CCSD(T) at the basis limit run on BF + H₃Si–SiH₂Cl insertion reaction finished: insertion barrier = 87.46 kJ/mol, reaction energy = -138.32 kJ/mol, singlet-triplet gap of the attacker = 352.78 kJ/mol
CCSD(T) at the basis limit run on Ge(CH₃)₂ + H₃C–SiH₃ insertion reaction finished: insertion barrier = 77.93 kJ/mol, reaction energy = -143.81 kJ/mol